Computed values

| Compound | Symmetry | Case | experimental value | Theory | Remark | Result |
|---|---|---|---|---|---|---|
| Ti6CSb2 | Fm-3m | (101) surface, 19.1 Å film | - | HISS | - | calculated energy gap 0.00 eV |
| intermetallic Y3RhIn2Al3 | P31m | Si substitutional on Al, 1 in every 9 substituted | - | DFT (LDA) | - | average DOS within approximately ±0.4 eV of the Fermi level 0.406 states/eV per atom |
| barium zirconium oxide (BaZrO3) | R-3c | - | BaZrO3 (cubic perovskite, Pm-3m): band gap = 5.3 eV | r²SCAN+D3(BJ) | - | calculated energy gap 3.78 eV |
| iridium nickel silicide (IrNiSi) | F-43m | (110) surface plane, 7.7 Å thick film | - | DFT-PBEsol | - | average DOS within approximately ±0.2 eV of the Fermi level 0.653 states/eV per atom |
| In3GaBi4 | P-43m | Ge substituting for Ga, 1 in 4 | - | r²SCAN+SOC | doubtful: it includes the strain energy of another functional's geometry | substitution energy 0.45 eV |
| (111) intermetallic Ba2Sr6Au surface | Fm-3m | 7.0 Å thick film | - | DFT-r2SCAN | - | γ_surf 0.32 J/m^2 |
| potassium sulfide (K2S3) | Cmc2_1 | (100) surface plane, 7.2 Å thick film | - | DFT-HSE06 | - | calculated energy gap 2.82 eV |
| Bi2 Cl2 Mg1 Mn1 S4 | C2/m | neutral Cl self-interstitial, 30-atom host supercell, chemical potentials taken from the elemental phases | - | BEEF-vdW | not the ground state; doubtful: it includes the strain energy of another functional's geometry | formation energy 1.11 eV |
| intermetallic Sr2Rh4Sn3Bi | P-4m2 | neutral Sr vacancy defect, simulation box of 30 atoms | - | optB88-vdW | - | average DOS within approximately ±0.4 eV of the Fermi level 0.591 states/eV per atom |
| Cu3Au-type PtCu3 | - | - | - | DFT (LDA) | - | average DOS within approximately ±0.4 eV of the Fermi level 0.503 states/eV per atom |
| Ca3 S1 Te2 | P6_3/mmc | - | - | PBEsol+D3(BJ) | - | CBM effective mass 0.43 m_0 |
| LaRu4Cu3O12 | Im-3 | - | - | DFT-PBEsol | - | average DOS within approximately ±0.4 eV of the Fermi level 0.772 states/eV per atom |